1. wurtzite ZnO [P63mc], Al on Zn's site next to Cu on Zn's site, charge +1, spin 1/2, about Cs symmetry, nucleus: Zn with 4 O at 1.96 to 1.97 Å, 3.28 Å from the atom with the most spin, mean of 2 alike: HSE06 quadrupole coupling constant of ⁶⁷Zn 2.51 MHz, electric field gradient asymmetry parameter 0.89, net unpaired spin inside the atomic Voronoi polyhedron -0.001 electrons
2. rutile SnO2 [P42/mnm], Zn–Zn complex (Zn_Sn–Zn_Sn), charge -3, spin 1/2, about Cs symmetry, nucleus: Zn with 6 O at 2.01 to 2.15 Å, part of the defect, 2.15 Å from the atom with the most spin: HSE06 quadrupole coupling constant of ⁶⁷Zn 8.79 MHz, electric field gradient asymmetry parameter 0.23, net unpaired spin inside the atomic Voronoi polyhedron -0.002 electrons, s contribution to the site's PAW-sphere spin magnetisation -0.002 electrons, net p-electron spin within the atom's projector augmented-wave sphere -0.003 electrons, d contribution to the site's PAW-sphere spin magnetisation 0.003 electrons
3. alpha-Al2O3 [R-3c], Zn on Al's site next to interstitial H, charge +1, spin 1/2, about C1 symmetry, nucleus: Zn with 4 O at 1.83 to 2.23 Å and 1 H at 2.03 Å, part of the defect, 2.59 Å from the atom with the most spin: HSE06 quadrupole coupling constant of ⁶⁷Zn 46.9 MHz, electric field gradient asymmetry parameter 0.59, net unpaired spin inside the atomic Voronoi polyhedron 0.008 electrons, s contribution to the site's PAW-sphere spin magnetisation -0.002 electrons, net p-electron spin within the atom's projector augmented-wave sphere -0.003 electrons, d contribution to the site's PAW-sphere spin magnetisation 0.012 electrons
4. InGaZnO4 [P2/m], N interstitial (N_i), Ga and Zn ordered in rows, charge 0, spin 1/2, about Cs symmetry, nucleus: Zn with 4 O at 1.96 to 1.99 Å, 3.22 Å from the atom with the most spin, mean of 2 alike: DD-PBE0 on HSE06 geometries quadrupole coupling constant of ⁶⁷Zn 9.90 MHz, net unpaired spin inside the atomic Voronoi polyhedron 0.001 electrons